Simulation summary

K₂GeF₆ (potassium fluorogermanate) [No. 147], neutral missing F atom, 27-atom cell, μi = μi(pure element) / SevenNet-0+D3(BJ) (machine-learned potential) / ΔEf 4.32 eV
W₂Mo [No. 65], (0 1 0) slab, 4.8 Å thin film / DFT (PBE) / density of electronic states g(E) within roughly 0.2 eV on either side of the Fermi level 1.937 states/eV per atom
YSc₂N₃ [No. 71] / SevenNet-0 (machine-learned potential) / cell volume per atom 12.6 Å³ per atom
ordered AlP₀.₈As₀.₂ [No. 82], Ge-for-As substitution, 1/4 substitution / DFT (PBE) / a-axis lattice constant 8.785 Å / lattice parameter c 5.550 Å / doped-site bond distance d_avg, averaged over the 4 nearest neighbours 2.464 Å / relative variation of the volume per atom 0.279 %
SnSiGeN₄ [No. 6] / DFT (PBEsol) / cell volume per atom 12.9 Å³ per atom
TaV₄Cr [No. 216], Mo-for-Ta substitution, 1/4 substitution / DFT (PBEsol) / density of electronic states g(E) within roughly 0.4 eV on either side of the Fermi level 0.758 states/eV per atom
ordered GaSe₀.₇₅S₀.₂₅ [No. 156], neutral missing Se atom (site 2 of 3), in-plane strain: +2% biaxial, plane: (0001), cell size: 32 atoms, μi = μi(pure element) / PBE+D3(BJ) / ΔEf 3.00 eV
ordered Ta₁.₅Nb₀.₅C [No. 10] / PET-OMat-S (machine-learned potential) / shear modulus (VRH average) 107.3 GPa / isotropic Young's modulus in the Voigt–Reuss–Hill (VRH) scheme 277.9 GPa / Poisson's ratio from the Hill-averaged bulk and shear moduli 0.295
PbF4 [I4/mmm], sheet, 2 layers / r2SCAN+D3(BJ) / cleavage energy 0.39 J/m^2
Ti₃VMn₄B₄ [No. 38] / SevenNet-l3i5 (machine-learned potential) / shear modulus (VRH average) 122.8 GPa / isotropic Young's modulus in the Voigt–Reuss–Hill (VRH) scheme 319.8 GPa / maximum phonon frequency at Γ (simulation cell) 757.2 cm^-1 / energy relative to the composition-weighted average of VMnB and TiMnB in their Fmmm forms -43.10 meV per atom / Poisson's ratio from the Hill-averaged bulk and shear moduli 0.302 / polycrystalline longitudinal sound velocity 8.257 km s⁻¹
LiTi₂S₄ [No. 227], neutral antisite S on the Li sublattice, calculated in a cell of 28 atoms / DFT (PBE) (remark: doubtful) / density of electronic states g(E) within roughly 0.4 eV on either side of the Fermi level 0.468 states/eV per atom
InAl2PAs2 [I-4m2] / DFT (PBEsol) / cell volume per atom 23.6 Å³ per atom
Co (cobalt) [No. 225], (1 1 0) slab, 5.0 Å thin film / DFT-LDA / surface energy σ 3.15 J/m^2; vs measured: Co (Fm-3m): mean surface energy 2.282 J/m² (high temperature, near melting point)
CrPb2O5 [C2/m], neutral H interstitial, 32-atom cell, from the pure elements / r2SCAN+rVV10 (remark: doubtful: it includes the strain energy of another functional's geometry) / ΔEf 0.07 eV
HfZrTiN3 [I4mm] / PET-OMat-S (machine-learned potential) / C44 108.2 GPa / Poisson's ratio from the Hill-averaged bulk and shear moduli 0.266
AlAs (aluminum arsenide), (10-10) slab, ≈14-Å-thick layer / PBE+D3(BJ) / computed band gap Eg 1.51 eV
TiMo5 [P4/mmm], (101) surface, 9.0 Å film / DFT-LDA / computed band gap Eg 0.00 eV
Ga₂SbBi [No. 122], Te-for-Bi substitution, 1/8 substitution / DFT (PBE) / a-axis lattice constant 6.368 Å / lattice parameter c 12.59 Å / doped-site bond distance d_avg, averaged over the 4 nearest neighbours 2.830 Å / relative variation of the volume per atom 0.667 %
AlBN₂ [No. 31] / PET-MAD-S 1.6+D3(BJ) (machine-learned potential) / formation energy per atom -1.25 eV/atom
InGaAl2Sb4 [I-42m] / DFT-LDA / effective mass of electrons 0.12 m0
In₄AlP₃As₂ [No. 8], (0 1 0) slab, 8.3 Å thin film / DFT-LDA / computed band gap Eg 1.17 eV
Ti2Fe4SnC [P4/mmm] / r2SCAN meta-GGA / density of electronic states g(E) within roughly 0.4 eV on either side of the Fermi level 0.279 states/eV per atom
diamond cubic Si [Fd-3m], neutral Si vacancy, 32-atom cell / DFT (PBE) (remark: doubtful: the moment doesn't fit the electron count, so bands are partly filled on this k-mesh) / cell spin magnetic moment 0.664 μB / maximum spin magnetic moment on a single atom 0.039 μB
rutile germanium oxide [No. 136], Bi-for-Ge substitution, 1/8 substitution / DFT-LDA (remark: doubtful: it includes the strain energy of another functional's geometry) / energy of substitution 4.37 eV
CrW3C2N2 [Fmm2], neutral W vacancy (next to 4 C and 2 N), under -2.4% of biaxial strain in the (001) plane (on the ordered crystal's own axes), 24-atom cell, from the pure elements / r2SCAN meta-GGA (remark: doubtful: it includes the strain energy of another functional's geometry) / ΔEf 2.99 eV
Cu3Ti-type Cu₃Sn, (1 0 0) slab, 4.2 Å thin film / PW91 (remark: doubtful: it includes the strain energy of another functional's geometry) / surface energy σ 0.68 J/m^2
ZrTi₂N₂O [No. 107], (1 1 0) slab, 10.9 Å thin film / DFT (PBE) (remark: doubtful: it includes the strain energy of another functional's geometry) / surface energy σ 0.98 J/m^2
In₂GaAs₃ [No. 156], (11-20) slab, 6.4 Å thin film / DFT (PBE) / ionization potential 4.96 eV
thallous fluoride-I [No. 129], isolated sheet, 1-layer / HSE06@PBE / computed minimum vertical band gap 4.618 eV
2H-gallium(II) sulfide, isolated sheet, 2 layers thick / r2SCAN+D3(BJ) / cleavage energy 0.27 J/m^2
Ta3SbO10 [Pm], N substituting for O (site 1 of 10), 5% N / HSE06@PBE / computed width of the largest electronic gap close to EF 2.188 eV / computed ε(lowest unoccupied) − ε(highest occupied) 2.188 eV / cell spin magnetic moment 1 μB / maximum spin magnetic moment on a single atom 0.326 μB
InSn₃ [No. 139] / r2SCAN meta-GGA / formation energy per atom 0.17 eV/atom